First-principles data

## Nb6FePd (space group I4/mmm)
r2SCAN with spin–orbit coupling results
orbital moment μL of Fe for spins parallel to the c axis: 0.057 Bohr magnetons

## Ga2GeNi9 (space group No. 123)
r2SCAN with spin–orbit coupling results
magnetocrystalline anisotropy coefficient: -0.011 MJ/m³
E_MAE: -0.0011 meV per magnetic atom

## Rb4U3S10 (space group Cmmm)
r2SCAN+rVV10 results
magnetic moment per atom: 0.06 μB/atom

## Al3B2Ru4 (space group No. 123), free holes
r2SCAN with spin–orbit coupling results
remark: The undoped crystal's own electrons and holes change the coefficient by 10 μV/K or more up to 10²¹ per cm³ at 300 K, up to 10²¹ at 600 K and up to 10²¹ at 900 K, and the second set's often at heavier doping and lower temperature too. Those values hang on the overlap, and on giving electrons and holes the same relaxation time. r2SCAN can close a real gap. HSE06 gives these bands no gap
Seebeck coefficient at 300 K and a carrier concentration of 1e+18 cm⁻³: 1 μV K⁻¹
Seebeck coefficient at 300 K and a carrier concentration of 1e+19 cm⁻³: 1 μV K⁻¹
Seebeck coefficient at 300 K and a carrier concentration of 1e+20 cm⁻³: 1 μV K⁻¹

## B2Mo2Os (space group No. 58)
r2SCAN results
Vzz(Os): 17.5 ×10²¹ V/m²
Os-site field-gradient asymmetry parameter: 0.66
magnitude of CQ(Os): 364 MHz
highest zero-field quadrupole resonance frequency of the Os nuclei: 195 MHz

## ScIrAl (space group Pnma)
r2SCAN results
Vzz(Ir): 9.53 ×10²¹ V/m²
Ir-site field-gradient asymmetry parameter: 0.60

## AlBaF6 (space group No. 225)
r2SCAN results
magnitude of CQ(Al): 0.050 MHz
highest zero-field quadrupole resonance frequency of the Al nuclei: 0.015 MHz
Vzz(F): -7.73 ×10²¹ V/m²
F-site field-gradient asymmetry parameter: 0.36

## BaO8P2Pd (space group No. 12), at 300 K
r2SCAN results
lattice thermal conductivity κL in the a direction: 2.4 W m⁻¹ K⁻¹
κ_lat (b axis): 4.0 W m⁻¹ K⁻¹
lattice thermal conductivity along the c axis: 2.0 W m⁻¹ K⁻¹

## Bi4GeSTe6 (space group No. 164)
r2SCAN with spin–orbit coupling results
remark: The undoped crystal's own electrons and holes change the coefficient by 10 μV/K or more up to 10¹⁹ per cm³ at 300 K, up to 10²⁰ at 600 K and up to 10²⁰ at 900 K, and the second set's often at heavier doping and lower temperature too. Those values, of which some even have their sign reversed, hang on the gap, and on giving electrons and holes the same relaxation time. r2SCAN can close a real gap. HSE06 gives these bands a gap of 0.06 eV
Seebeck coefficient S of the undoped material at 300 K: -21 μV K⁻¹
Seebeck coefficient S of the undoped material at 600 K: -13 μV K⁻¹
Seebeck coefficient S of the undoped material at 900 K: -34 μV K⁻¹

## Co2Pd (space group No. 62)
r2SCAN with spin–orbit coupling results
orbital moment μL of Pd for spins parallel to the c axis: 0.027 Bohr magnetons
orbital moment μL of Pd for b-axis magnetisation: 0.028 Bohr magnetons

## FMnPSr (space group No. 129)
r2SCAN results
AFM ordering temperature (TN): 197 K
mean-field transition temperature TMF: 1110 K
bandwidth of spin-wave excitations: 136 meV
maximum spin wave speed c_max: 31 km s⁻¹

## La6MnSb2 (space group No. 189)
r2SCAN with spin–orbit coupling results
orbital moment μL of Mn for spins parallel to the c axis: -0.012 Bohr magnetons

## glassy SnGeTe (atomic ratio Sn:Ge:Te = 11:28:61)
r2SCAN with HSE06's shift results
remark: a learned potential made the glass; this method failed a lab check: Tauc gap, between like materials
calculated optical band gap Eg from the Tauc plot: 0.324 eV

## IrMg4PtSn2 (space group No. 187)
r2SCAN results
Vzz(Ir): -3.07 ×10²¹ V/m²
Ir-site field-gradient asymmetry parameter: 0.00
magnitude of CQ(Ir): 60.5 MHz
highest zero-field quadrupole resonance frequency of the Ir nuclei: 30.3 MHz
Vzz(Pt): 2.77 ×10²¹ V/m²
Pt-site field-gradient asymmetry parameter: 0.00

## delta-GeS2
r2SCAN+rVV10 and r2SCAN results
polaron effective mass m*p (electron): 0.81 m_0
polaronic hole mass: 3.3 m_0

## Ir4MgSnZn2 (space group No. 123)
r2SCAN results
Vzz(Ir): 2.83 ×10²¹ V/m²
Ir-site field-gradient asymmetry parameter: 0.39

## glassy SiN1.333, Ba-for-Si substitution
HSE06 results
remark: this method missed its lab check in oxides; a learned potential made the glass; only 2 of 6 sites gave a value
standard deviation over sites of the vertical charge transition level above the VBM, charge -1 to 0: 1.12 eV

## AuLa3O6 (space group No. 10), Mössbauer hyperfine parameters of 197Au
r2SCAN results
ΔEQ(Au): 1.94 mm/s
Vzz(Au): 18.3 ×10²¹ V/m²
Au-site field-gradient asymmetry parameter: 0.13

## CuF6K2Ni (space group No. 127)
r2SCAN+U results
nearest-neighbour bond length d(Cu–F): 1.87 angstrom
nearest-neighbour bond length d(Ni–F): 1.99 angstrom
nearest-neighbour bond length d(K–F): 2.84 angstrom

## Ga12O19Sr magnetoplumbite, electron transport
HSE06 results
Seebeck coefficient at 300 K and a carrier concentration of 1e+18 cm⁻³: -334 μV K⁻¹
Seebeck coefficient at 300 K and a carrier concentration of 1e+19 cm⁻³: -152 μV K⁻¹
Seebeck coefficient at 300 K and a carrier concentration of 1e+20 cm⁻³: -42 μV K⁻¹

## Au2F5 (space group C2/c), 197Au Mössbauer spectrum
r2SCAN results
ΔEQ(Au): -1.99 mm/s
Vzz(Au): -17.2 ×10²¹ V/m²
Au-site field-gradient asymmetry parameter: 0.74

## Sr4Zn3 (space group No. 166)
r2SCAN results
(ρλ)_max (worst transport axis): 45.5 ×10⁻¹⁶ Ω m²

## Gd2S3-type O3Y2 (space group No. 62), Mn-for-Y substitution, site 4c at 0.26 0.25 0.95, in the growth that favours it most
r2SCAN with HSE06 band edges results
remark: further charges may be stable
ΔEf(q = +4) with the Fermi energy at the VBM: -1.57 eV
ΔEf(q = +3) with the Fermi energy at the VBM: -1.80 eV
ΔEf(q = +2) with the Fermi energy at the VBM: -1.38 eV
ΔEf(q = 0) with the Fermi energy at the VBM: 1.68 eV

## As4Se7Sn (space group No. 164)
r2SCAN with spin–orbit coupling results
remark: The undoped crystal's own electrons and holes change the coefficient by 10 μV/K or more up to 10¹⁸ per cm³ at 300 K, up to 10¹⁹ at 600 K and up to 10²⁰ at 900 K, and the second set's often at heavier doping and lower temperature too. Those values, of which some even have their sign reversed, hang on the gap, and on giving electrons and holes the same relaxation time. r2SCAN usually makes a gap too narrow. HSE06 gives these bands a gap of 0.42 eV
relaxation-time-normalized electrical conductivity of the undoped crystal parallel to the c axis at 300 K: 0.0013 ×10¹⁸ per Ω m s
relaxation-time-normalized electrical conductivity of the undoped crystal parallel to the c axis at 600 K: 0.067 ×10¹⁸ per Ω m s
relaxation-time-normalized electrical conductivity of the undoped crystal parallel to the c axis at 900 K: 0.34 ×10¹⁸ per Ω m s

## HfIrO6Y (space group No. 163)
r2SCAN shifted to the HSE06 gap results
589 nm absorption coefficient due to k-conserving transitions: 22 per μm

## CoIr (space group No. 166)
r2SCAN results
magnitude of CQ(Ir): 191 MHz
highest zero-field quadrupole resonance frequency of the Ir nuclei: 95.6 MHz

## Fe2OPd (space group No. 8)
r2SCAN results
calculated band gap Eg: 0.00 eV

## YIrGa5 (space group P4/mmm)
r2SCAN results
Vzz(Ir): 4.92 ×10²¹ V/m²
Ir-site field-gradient asymmetry parameter: 0.00
magnitude of CQ(Ir): 97.2 MHz
highest zero-field quadrupole resonance frequency of the Ir nuclei: 48.6 MHz

## FeOCl-type INZr
HSE06 with spin–orbit coupling results
intrinsic electron or hole concentration at 900 K: 2.2e+14 per cm³

## SrRuO3 (100)/YCrO3 (001)
r2SCAN+rVV10 results
interfacial dipole energy: 0.64 eV

## amorphous Fe65B22Ni13
r2SCAN results
remark: a learned potential made the glass
modulus of elasticity in tension: 154.678 GPa

## Rb3Li2HgF8 (space group P-3m1)
r2SCAN results
magnitude of CQ(Hg): 45.0 MHz
highest zero-field quadrupole resonance frequency of the Hg nuclei: 22.5 MHz